DFT results

Formula	Symmetry	Functional	Remark	Phonon-limited resistivity at 300 K [μΩ cm]	experiment
BaSrZnGe	R3m	PBEsol	doubtful	89.3	-
SrSi₂ (strontium disilicide)	P6₃/mmc	r2SCAN	-	23.7	-
ScRhPtSn	I4̄m2	r2SCAN	-	38.2	-
TiNi	Pnma	PBEsol	doubtful	77.6	TiNi (phase not stated): resistivity 100 μΩ cm
MoAlB MAB phase	-	PBEsol	-	20.5	resistivity 34.4 μΩ cm (ceramic, hot-pressed, up to 96.7% dense)
ordered ScSe₀.₅Te₀.₅	R3m	PBEsol	-	59.7	-
LaCuAuGe₂	I4̄m2	r2SCAN	-	26.7	-
HfPdGa2	P4/mmm	r2SCAN	-	20.1	-